Task: estimate the BEEF-vdW result for a neutral vacancy on the nitrogen sublattice (site 3 of 3) in trigonal Ta4WC2N3 (P3m1) (simulation box of 40 atoms).
Answer: average DOS within approximately ±0.4 eV of the Fermi level 0.377 states/eV per atom